{"formula": "tantalum(V) nitride", "sg": "Cmcm", "case": "Ni_Ta defect, on the 8f site with 6 N neighbours at a mean 2.09 Å", "xc": "r²SCAN", "r_min(Ni–N), charge state q = -2 [Å]": 1.96, "displacement of Ni from the lattice site in charge state -2 [Å]": 0.18, "r_min(Ni–N), charge state q = -3 [Å]": 1.99, "displacement of Ni from the lattice site in charge state -3 [Å]": 0.03}
{"formula": "wurtzite InN", "sg": "P63mc", "case": "interstitial Ni", "xc": "r²SCAN", "r_min(Ni–N), charge state q = +2 [Å]": 1.95}
{"formula": "aluminum nitride", "case": "Ni_Al defect", "xc": "HSE06", "r_min(Ni–N), charge state q = +1 [Å]": 1.89, "displacement of Ni from the lattice site in charge state +1 [Å]": 0.02, "r_min(Ni–N), charge state q = 0 [Å]": 1.93, "displacement of Ni from the lattice site in charge state 0 [Å]": 0.00, "r_min(Ni–N), charge state q = -1 [Å]": 2.01, "displacement of Ni from the lattice site in charge state -1 [Å]": 0.04}
{"formula": "ScAl₇N₈", "sg": "Cm", "case": "Ni_Al defect, an ordered alloy, on the 2a site with 4 N neighbours at a mean 1.91 Å", "xc": "DD-RSH-CAM", "r_min(Ni–N), charge state q = -1 [Å]": 2.02, "displacement of Ni from the lattice site in charge state -1 [Å]": 0.04}
{"formula": "hexagonal boron nitride", "case": "Ni_B defect", "xc": "r2SCAN+rVV10", "remark": "this charge state isn't settled", "r_min(Ni–N), charge state q = +1 [Å]": 1.77, "displacement of Ni from the lattice site in charge state +1 [Å]": 0.98, "r_min(Ni–N), charge state q = 0 [Å]": 1.81, "displacement of Ni from the lattice site in charge state 0 [Å]": 1.09}
{"formula": "YAl3N4", "sg": "Cm", "case": "Ni on Al's site, an ordered alloy, on the 2a site with 4 N neighbours at a mean 1.96 Å", "xc": "r²SCAN", "r_min(Ni–N), charge state q = +3 [Å]": 1.69, "displacement of Ni from the lattice site in charge state +3 [Å]": 0.50, "r_min(Ni–N), charge state q = 0 [Å]": 1.93, "displacement of Ni from the lattice site in charge state 0 [Å]": 0.02, "r_min(Ni–N), charge state q = -1 [Å]": 2.02, "displacement of Ni from the lattice site in charge state -1 [Å]": 0.30}